Q: What does r2SCAN+rVV10 give for Zn at the Ni position in HfNiSi2 (space group P4/nmm, #129) (1 in 8)?
A: The D(E) averaged from about 0.4 eV below to about 0.4 eV above E_F is 0.526 states/eV per atom.

Q: What does r²SCAN give for an Y2PTe(11-20) slab (space group R-3m, #166) (6.1 Å film) (remark: doubtful)?
A: The D(E) averaged from about 0.2 eV below to about 0.2 eV above E_F is 0.372 states/eV per atom.

Q: What does PBEsol give for CaPdGe (space group P21/c)?
A: The formation enthalpy is -0.80 eV/atom.

Q: What does r2SCAN+SOC give for a neutral Au-on-In antisite in PdAu3Cu2In3 (space group P-62m, #189) (27-atom cell, from the pure elements) (remark: doubtful: it includes the strain energy of another functional's geometry)?
A: The formation energy E_f is 0.10 eV.

Task: estimate the r2SCAN+rVV10 result for a freestanding sheet of Mg2MnCl6 (space group C2/m, #12) (2 layers).
Answer: ionization potential 6.89 eV

Q: What does PBEsol give for the (100) surface of BaAsF (space group Cmcm) (8.9 Å film)?
A: The work function Φ is 2.51 eV.

Task: estimate the HSE06 result for a L10 VIr(101) slab (space group P4/mmm, #123) (8.7 Å film).
Answer: work function Φ 4.58 eV

Task: estimate the PBEsol result for Ni2CuIn (space group I-4m2, #119).
Answer: V/N 12.8 Å³ per atom

Task: estimate the rVV10 result for a freestanding sheet of Hf3Ta2Se10 (space group C2/m, #12) (1 layer).
Answer: work function Φ 5.28 eV

Q: What does LDA give for Ta2CrSe6 (space group C2/m)?
A: The net magnetization is 0.27 μB/atom.

Task: estimate the r²SCAN result for the (10-11) surface of Sn4Bi2P (space group R-3m) (3.7 Å film).
Answer: work function Φ 4.28 eV

Task: estimate the PBEsol+U result for Co4B6O13 (space group I-43m) (remark: not the ground state).
Answer: calculated largest energy gap near the Fermi level 2.704 eV and calculated occupied-unoccupied gap 2.704 eV

Q: What does HSE06+BSE give for a K2TlCl3(001) slab (space group Immm, #71) (6.7 Å film)?
A: The electron–hole binding energy of the lowest direct excitonic state is 1.747 eV and the lowest bright exciton energy is 2.793 eV.

Q: What does PET-MAD-S 1.6 (machine-learned potential) give for a neutral Ga-on-Ir antisite (site 1 of 3) in La2Ir4CuGa3 (space group P-4m2) (30-atom cell, from the pure elements)?
A: The formation energy E_f is 0.61 eV.

Q: What does PBEsol give for Ge at the Bi position in Ba2BiNbO6 (space group C2/c, #15) (1 in 4)?
A: The cell spin magnetic moment is 0.999 μ_B and the largest local magnetic moment (spin contribution) is 0.145 μ_B.

Q: What does PBEsol give for CrRh5 (space group Cm, #8)?
A: The formation enthalpy is -0.06 eV/atom.